DFT results

MACE-MPA-0 (machine-learned potential) predicts that Cr$_{2}$MoFe$_{6}$Si$_{3}$ (Immm, No. 71) (remark: doubtful: the cell and its end members may not have kept one structure) has an enthalpy of mixing ΔH$_{mix}$ from the Fm$\bar{3}$m end members CrFe$_{2}$Si and MoFe$_{2}$Si of 0.390 meV/atom.